Calculated properties

bare (0001) surface of α-Al2O3, Nb atom (in Cl4Nb; bonded to 4 Cl, and to 3 O of the surface) of reacted NbCl5 (split into Cl4Nb (on Al and O) and Cl (on Al)), coverage 0.73 × 10¹⁴ cm⁻² by r²SCAN ΔSCF on r²SCAN+rVV10 geometries (remark: its lab check passed, but had no case like this; its calibration, in a metal, may not carry over; other products may be lower; less sure, as electrons probably drifted into a level that the hole pulls down; less sure for a transition metal in a compound) → core-level Nb 3d5/2 binding energy (from the vacuum level of the adsorbate-free surface, calibrated to one measured line) 212.76 eV
pristine RuAl (110) facet, Nb atom (bonded to 5 Cl, and to Al of the surface) of intact adsorbed NbCl5, coverage 1.00 × 10¹⁴ cm⁻² by RPBE ΔSCF on r²SCAN+rVV10 geometries (remark: its lab check passed, but had no case like this; its calibration, in a metal, may not carry over; at best metastable, as a reacted form is lower; less sure for a transition metal in a compound) → core-level Nb 3d5/2 binding energy (from the Fermi level, calibrated to one measured line) 204.51 eV